DFT results

CuAl2-type NiZr2 by linear response in r2SCAN → EPC constant λ calculated with r2SCAN 0.77
CaO10P2V2 (Fdd2, No. 43), transition: Curie by HSE06 fit to orders → θ_CW (HSE06, fit to magnetic configurations) 6 K
Zr5Te4 (I4/m) by DFT (r2SCAN) → compression modulus 72 GPa
NiAlW2O8 (nickel aluminum tungsten oxide) (P1, No. 1) by r2SCAN+U → compression modulus 205 GPa